compound  system  theory  remark  result
unsupported 6-cation-layer Hf<sub>0.5</sub>Zr<sub>0.5</sub>O<sub>2</sub> (-111) slab cleaved from the monoclinic P21/c phase  Hf and Zr in alternate planes, 2×1 cell, bare, doped with 2 La for Hf and 1 O vacancy per 88 Å² cell, dopants in the outermost cation layer  one-shot HSE06 on r2SCAN+rVV10 orbitals and geometries  not checked against measurements  dopant solution energy (source: hexagonal La<sub>2</sub>O<sub>3</sub>, sink: monoclinic HfO<sub>2</sub>) -0.717 eV per La
unsupported 6-cation-layer HfO<sub>2</sub> (001) slab cleaved from the monoclinic P21/c phase  2×1 cell, bare, doped with 1 La for Hf and 1 F for O per 53 Å² cell, dopants in the second cation layer  r2SCAN on r2SCAN+rVV10 geometries  not checked against measurements; includes a lasting rearrangement of the host  solution energy of La taking up hexagonal La<sub>2</sub>O<sub>3</sub> and HF and giving off monoclinic HfO<sub>2</sub> and H<sub>2</sub>O -0.386 eV per La; doping-induced shift of the dopant-side vacuum level relative to the far-side vacuum level 0.23 eV
a free-standing (001) film of 6 cation layers cut from monoclinic (P21/c) ZrO2  2×1 cell, bare, doped with 1 La for Zr and 1 interstitial H per 54 Å² cell, dopants in the outermost cation layer  PBEsol on r2SCAN+rVV10 geometries  not checked against measurements  doping reaction energy (reactants: H<sub>2</sub>O and hexagonal La<sub>2</sub>O<sub>3</sub>, by-product: monoclinic ZrO<sub>2</sub>) -1.805 eV per La; doping-induced shift of the dopant-side vacuum level relative to the far-side vacuum level -0.98 eV